First-principles data

Within hybrid DFT (HSE06), the $\mathrm{V_{O}}$-$\mathrm{Hf_{Al}}$ complex in alpha-Al$_{2}$O$_{3}$ [#167] (most stable configuration of each charge state) (remark: the spin is unsure; not checked against measurements) is found to have a transition level above valence band (0/-1) of 6.57 eV, a pressure coefficient of the transition level's height above the valence band (0/-1) of 14 meV/GPa and a pressure coefficient of the transition level's depth below the conduction band (0/-1) of 37 meV/GPa.
the reaction Mo(NH3)(CO)5* → Mo(CO)5* + NH3* on Mo/N-terminated β-Mo2N(001) was studied in optB88-vdW//rev-vdW-DF2 (remark: this method puts whole depositions too far uphill; the program warned about an electronic state), where its reaction energy (each species adsorbed separately) equals -0.83 eV.
An O atom (bonded to 1 In and 2 Ga; 3.41 Å from the defect) at an O vacancy with one H 2.1 Å away (charge -1; as H on metal; the missing O was bonded to 1 In and 2 Ga; the metals nearest to the vacant site are Ga at 1.4 Å, In at 1.7 Å, Ga at 2.5 Å, Ga at 3.4 Å and Ga at 3.4 Å) in a-InGaO (In:Ga = 1:1) was studied in LAK on r2SCAN geometries (remark: such values missed their lab check; a learned potential made the glass; the structure isn't a minimum in HSE06; metals trap two of the electrons, and in HSE06 such forms are almost never as stable as charge +1), where its quadrupole coupling C_Q of ¹⁷O equals 2.76 MHz.
An O atom (bonded to H and C, and to La of the surface; donating an H bond to O) of intact adsorbed MeOH on (0001)-oriented hexagonal La$_{2}$O$_{3}$ with a hydroxylated surface carrying 10.0 OH sites per nm² (θ = 0.83 nm⁻²) was studied in HSE06 ΔSCF on r2SCAN+rVV10 geometries (remark: its lab check passed, but had no case like this; one of several forms of this termination; the surface is metastable, as it has a lower form; a bond of the surface opens; a little less sure, as it converged slowly), where its core-level O 1s binding energy (from the vacuum level of the adsorbate-free surface, calibrated to one measured line) equals 536.39 eV.
The $\mathrm{Y_{Hf}}$-$\mathrm{Ti_{Hf}}$ complex in ordered Hf$_{0.5}$Zr$_{0.5}$O$_{2}$ [#7] (polar orthorhombic phase, Hf and Zr in alternate (001) planes, charge 0, spin 1/2, about C1 symmetry, nucleus: Zr with 7 O at 2.03 to 2.25 Å, 3.18 Å from the atom with the most spin) was studied in hybrid DFT (HSE06) (remark: hardly checked against measurements for such a metal; a lower, rearranged state exists; the isotropic part is numerically unsure by about 3 MHz; the isotropic part lacks core polarization), where its principal ⁹¹Zr hyperfine value (smallest in size) equals 2.48 MHz, its principal ⁹¹Zr hyperfine value (middle in size) equals 3.26 MHz and its principal ⁹¹Zr hyperfine value (largest in size) equals 3.54 MHz.
Within ωB97X-D3(BJ), the pre-reactive complex for gas-phase ligand exchange between WH$_{2}$Br$_{3}$ and AlH$_{3}$ to form WH$_{3}$Br$_{2}$ and AlH$_{2}$Br (doublet state) is found to have a net spin population on the first reactant's atoms of 0.97.
Within r2SCAN+rVV10, the reaction Cu* + Cl* + THF(g) → Cu vacancy + CuCl(THF)(g) at a top Cu atom (originally bonded to 3 Cl) on CuCl(110) (1.60 nm² cell) (remark: not checked against measurements; the whole slab distorted, so it may not be the real surface) is found to have an overall reaction energy per atom removed of 1.38 eV.
Within RPBE//rev-vdW-DF2, the reaction Ti(CH3CH(CH3)O)4* → Ti(CH3CH(CH3)O)3(CH3C(CH3)O)* + H* on Si-terminated C54-TiSi2(111) (remark: this method puts whole depositions too far uphill) is found to have a reaction energy (each species adsorbed separately) of 1.01 eV.